DFT results

Al3Ga3S6SeTe2 (space group Cm); PET-OMat-S (machine-learned potential); transverse speed of sound in a polycrystal: 2.431 km/s; elastic Debye temperature: 273.4 K
Bi5S3SbTe6, V_S[0] center (site 1 of 3) in a sheet, 30-atom cell; r2SCAN+D3(BJ)-ATM (remark: doubtful: the cells may differ in a second way, such as a distortion that only some of them made, so their differences needn't come from the stated change); electron affinity: 4.1 eV
YSc3Cu4 (space group P4/mmm), neutral Y-on-Sc antisite (site 1 of 3), 32-atom cell; BEEF-vdW; density of states within about 0.4 eV of the Fermi level: 0.844 states/eV per atom
BaIr2 (space group P4332), (001) facet, 10.0 Å film; PBEsol+SOC; work function: 3.3 eV